Simulation summary

zirconium oxide (ZrO2) in P21/m, monoclinic / r²SCAN / mean surface energy of the equilibrium shape: 0.63 J/m² / share of the equilibrium shape on its main form of face: 62 % / flatness of the equilibrium shape: 2.77 / elongation of the equilibrium shape: 1.77 / sphericity of the equilibrium shape: 0.67 / formation energy of a 5 nm particle: -3.586 eV per atom; vs observed: ZrO2 (monoclinic, P21/c): mean surface energy 2.9 J/m² (surface enthalpy, hydrated surface, averaged over facets, calorimetry on nanoparticles)
KPO3 in P213 / r²SCAN (remark: with most of the surface rearranged) / mean surface energy of the equilibrium shape: 0.30 J/m² / share of the equilibrium shape on its main form of face: 93 % / flatness of the equilibrium shape: 1 / elongation of the equilibrium shape: 1 / sphericity of the equilibrium shape: 0.92 / formation energy of a 5 nm particle: -2.379 eV per atom
RbSbTeO6 in P-31c, face: (0 0 1) / r²SCAN / mean surface energy of the equilibrium shape: 0.57 J/m² / share of the equilibrium shape on its main form of face: 59 % / flatness of the equilibrium shape: 2.15 / elongation of the equilibrium shape: 1 / sphericity of the equilibrium shape: 0.84 / formation energy of a 5 nm particle: -1.408 eV per atom
TaMo13As in P4/nmm / GGA-PBEsol / mean surface energy of the equilibrium shape: 1.12 J/m² / share of the equilibrium shape on its main form of face: 74 % / flatness of the equilibrium shape: 5.33 / elongation of the equilibrium shape: 1 / sphericity of the equilibrium shape: 0.59 / formation energy of a 5 nm particle: 0.177 eV per atom
strontium niobium oxide (SrNbO3) in Cmcm, orthorhombic / r²SCAN / mean surface energy of the equilibrium shape: 1.02 J/m² / share of the equilibrium shape on its main form of face: 35 % / flatness of the equilibrium shape: 1.18 / elongation of the equilibrium shape: 1.05 / sphericity of the equilibrium shape: 0.90 / formation energy of a 5 nm particle: -2.890 eV per atom
cesium gallium telluride (Cs2Ga7Te) in P63mc, hexagonal / r2SCAN+rVV10 / mean surface energy of the equilibrium shape: 0.28 J/m² / share of the equilibrium shape on its main form of face: 65 % / flatness of the equilibrium shape: 3.52 / elongation of the equilibrium shape: 1 / formation energy of a 5 nm particle: -0.305 eV per atom
lithium strontium copper fluoride (Li4SrCu3F12) in Im-3, cubic / r²SCAN / mean surface energy of the equilibrium shape: 0.65 J/m² / flatness of the equilibrium shape: 1 / elongation of the equilibrium shape: 1 / formation energy of a 5 nm particle: -2.696 eV per atom
Sb8Se10Ta55 in C2, monoclinic / r²SCAN / mean surface energy of the equilibrium shape: 0.61 J/m² / share of the equilibrium shape on its main form of face: 75 % / flatness of the equilibrium shape: 5.71 / elongation of the equilibrium shape: 1.01 / sphericity of the equilibrium shape: 0.57 / formation energy of a 5 nm particle: -0.069 eV per atom
Rb2CuNbTe4 in Fddd / r2SCAN+rVV10 / mean surface energy of the equilibrium shape: 0.24 J/m² / share of the equilibrium shape on its main form of face: 42 % / flatness of the equilibrium shape: 1.27 / elongation of the equilibrium shape: 2.03 / sphericity of the equilibrium shape: 0.82 / formation energy of a 5 nm particle: -0.694 eV per atom
lanthanum scandium zirconium nitride (La2ScZrN4) in P2/m, monoclinic / r²SCAN / mean surface energy of the equilibrium shape: 0.85 J/m² / flatness of the equilibrium shape: 1 / elongation of the equilibrium shape: 1.04 / sphericity of the equilibrium shape: 0.81 / formation energy of a 5 nm particle: -1.617 eV per atom
potassium arsenide (K5As4) in P21, monoclinic / r2SCAN+rVV10 / mean surface energy of the equilibrium shape: 0.24 J/m² / share of the equilibrium shape on its main form of face: 45 % / flatness of the equilibrium shape: 1.69 / elongation of the equilibrium shape: 1.47 / sphericity of the equilibrium shape: 0.82 / formation energy of a 5 nm particle: -0.434 eV per atom
ZnUO4 in Cmmm / r²SCAN / mean surface energy of the equilibrium shape: 0.72 J/m² / share of the equilibrium shape on its main form of face: 29 % / flatness of the equilibrium shape: 1.14 / elongation of the equilibrium shape: 1.33 / sphericity of the equilibrium shape: 0.90 / formation energy of a 5 nm particle: -2.635 eV per atom